[SCAN+rVV10] Ti5MoBi2 (I4/mmm), Ta atom occupying a Ti lattice site (14-fold site), 1 in every 20 substituted: electronic DOS in a window of about ±0.4 eV centered on the Fermi energy = 0.853 states/eV per atom
[r2SCAN+SOC] ordered Sn0.2Ge0.6Si0.2 (Cm), neutral vacancy on the Ge sublattice (next to 3 Si and 1 Sn), simulation box of 30 atoms: electronic DOS in a window of about ±0.4 eV centered on the Fermi energy = 0.203 states/eV per atom
[DFT-LDA] CaRhSi (P4/nmm): electronic DOS in a window of about ±0.4 eV centered on the Fermi energy = 0.537 states/eV per atom
[mBEEF] Hf2TaSn2Se10 (C2/m): electronic DOS in a window of about ±0.4 eV centered on the Fermi energy = 0.170 states/eV per atom
[DFT (PBEsol)] SrPd2Bi2 (P-1), Mg atom occupying a Bi lattice site (5-fold site), 1 in every 12 substituted: electronic DOS in a window of about ±0.4 eV centered on the Fermi energy = 0.474 states/eV per atom
[rev-vdW-DF2] Heusler LiNi2Ge: electronic DOS in a window of about ±0.4 eV centered on the Fermi energy = 0.581 states/eV per atom
[r2SCAN+SOC] Sr2MgIr4Sb3 (C222): electronic DOS in a window of about ±0.4 eV centered on the Fermi energy = 0.484 states/eV per atom
[DFT-LDA] Hf3Ta2C5 (C2/m), neutral Hf-on-Ta antisite, 30-atom cell: electronic DOS in a window of about ±0.4 eV centered on the Fermi energy = 0.245 states/eV per atom
[DFT (PBEsol)] SrMg5In2 (Immm), Ge atom occupying an In lattice site, 1 in every 6 substituted: electronic DOS in a window of about ±0.4 eV centered on the Fermi energy = 0.377 states/eV per atom
[r2SCAN meta-GGA] Ru3Co (P-6m2), neutral vacancy on the Ru sublattice (next to 12 Ru), simulation box of 36 atoms: electronic DOS in a window of about ±0.4 eV centered on the Fermi energy = 0.896 states/eV per atom, spin polarization around the Fermi energy = -11.84 %, largest local spin magnetic moment μ_spin = 1.879 μB
[DFT (PBEsol)] OsTlOCl4, As substituting for O in a sheet, 1 in 4: electronic DOS in a window of about ±0.4 eV centered on the Fermi energy = 0.477 states/eV per atom
[HSE12] Ca2LaAlN (P4/mmm): electronic DOS in a window of about ±0.4 eV centered on the Fermi energy = 0.553 states/eV per atom
[vdW-DF3-opt1] AuCu3-type YTl3 (Pm-3m), neutral Y antisite on the Tl site, simulation box of 32 atoms: electronic DOS in a window of about ±0.4 eV centered on the Fermi energy = 0.541 states/eV per atom
[revTPSS] NiAs-type AlAs (P63/mmc), S substituting for As, 8.33% S: electronic DOS in a window of about ±0.4 eV centered on the Fermi energy = 0.137 states/eV per atom
[r2SCAN meta-GGA] Mo6BiSe8 (R-3): electronic DOS in a window of about ±0.4 eV centered on the Fermi energy = 0.371 states/eV per atom
[r2SCAN meta-GGA] Ti4AlSiC2 (P-6m2), neutral vacancy on the Ti sublattice (site 1 of 2), simulation box of 32 atoms: electronic DOS in a window of about ±0.4 eV centered on the Fermi energy = 0.406 states/eV per atom
[r2SCAN meta-GGA] CaFeSn3 (I4mm), neutral vacancy on the Sn sublattice (2-fold site), simulation box of 25 atoms: electronic DOS in a window of about ±0.4 eV centered on the Fermi energy = 0.543 states/eV per atom, spin polarization around the Fermi energy = -33.58 %, total magnetic moment per cell = 12.17 μB, largest local spin magnetic moment μ_spin = 2.822 μB
[r2SCAN meta-GGA] SrLa5In6 (Immm): electronic DOS in a window of about ±0.4 eV centered on the Fermi energy = 0.642 states/eV per atom
[r2SCAN meta-GGA] Fe2Co5Ni3 (P3m1): electronic DOS in a window of about ±0.4 eV centered on the Fermi energy = 0.902 states/eV per atom, spin polarization around the Fermi energy = -71.19 %, largest local spin magnetic moment μ_spin = 2.709 μB
[MS0] Hf3RhCoCuAl3 (P-6): electronic DOS in a window of about ±0.4 eV centered on the Fermi energy = 0.404 states/eV per atom
[rVV10] CrAg3S4 (I-42m), neutral vacancy on the Ag sublattice (site 1 of 2), simulation box of 32 atoms: electronic DOS in a window of about ±0.4 eV centered on the Fermi energy = 0.377 states/eV per atom, spin polarization around the Fermi energy = 60.26 %, total magnetic moment per cell = 2.989 μB, largest local spin magnetic moment μ_spin = 1.257 μB
[r2SCAN+SOC] SrAg2GaGe (I4mm), Pb atom occupying an Ag lattice site, 1 in every 10 substituted: electronic DOS in a window of about ±0.4 eV centered on the Fermi energy = 0.349 states/eV per atom
[r2SCAN meta-GGA] Y2FeAl4Ga2 (I4/mmm): electronic DOS in a window of about ±0.4 eV centered on the Fermi energy = 0.360 states/eV per atom, spin polarization around the Fermi energy = -32.89 %, largest local spin magnetic moment μ_spin = 2.221 μB
[DFT-LDA] In5As2Sb3 (C2/m), neutral O interstitial, 30-atom cell: electronic DOS in a window of about ±0.4 eV centered on the Fermi energy = 0.452 states/eV per atom